DFT results

CdCl2-type nickel dichloride by r²SCAN+U+rVV10 (remark: in its own antiferromagnetic order) → magnetic moment 0.0 μB per atom